formula & space group & case & theory & result \\
\hline
FeGa$_{3}$ (iron trigallide) & P4$_{2}$/mnm, no. 136 & iron-site cobalt (CoFe), 1 of 8 replaced & SevenNet-0 (machine-learned potential) & substitution energy E$_{sub}$ -0.1 eV \\
GaAuHf$_{4}$N$_{2}$ & P$\bar{6}$m2, no. 187 & - & r2SCAN meta-GGA & formation energy from the elements -1.2 eV/atom \\